Calculations on self-trapped holes (a peroxide at charge +2) in amorphous InGaZnO4 of low density (4.75 g/cm³) (on atoms within a few Å of an O site at the top of the valence band, originally bonded to Zn at 2.00 Å, Zn at 2.07 Å, Zn at 2.18 Å, In at 2.20 Å) with DD-PBE0 (remark: a learned potential made the glass; not checked against measurements, and a related check on crystals missed; a single hole may be bound too weakly; one site in one model) yield a U_eff of -0.17 eV.